According to hybrid DFT (HSE06), AgCu$_2$GeF$_8$ (P$\bar{1}$) has a calculated band gap E$_g$ of 0.5 eV.
According to DFT (r2SCAN), Sr$_2$Au$_3$In$_4$Bi (P$\bar{4}$m2) has a calculated band gap E$_g$ of 0.0 eV.
According to hybrid DFT (HSE06), Na$_2$Be$_2$F$_7$ (C2/m) has a calculated band gap E$_g$ of 2.9 eV.
At the DFT (r2SCAN) level, AuGe (P6$_3$/mmc) shows a calculated band gap E$_g$ of 0.0 eV.
According to GW (G0W0 from r²SCAN), BaHo$_2$PdO$_5$ (P4/mbm) (remark: 4f levels left out) has a calculated band gap E$_g$ of 4.1 eV.
At the GW (G0W0 from r²SCAN) level, AgTiF$_6$ (P$\bar{1}$) shows a calculated band gap E$_g$ of 3.5 eV.
According to hybrid DFT (HSE06), Rb$_2$NpI$_4$Br$_2$ (C2/m) has a calculated band gap E$_g$ of 2.2 eV.
According to hybrid DFT (HSE06), Mg$_2$GaSbO$_6$ (R3) has a calculated band gap E$_g$ of 4.5 eV.